Simulation summary

r2SCAN, from the Fermi surface run on orthorhombic SrPdPb [Pnma] finished: mean plasma energy ħω_p = 3.18 eV
r2SCANh run on BaGa2As2 [P2/m] finished: theoretical bandgap energy = 0.65 eV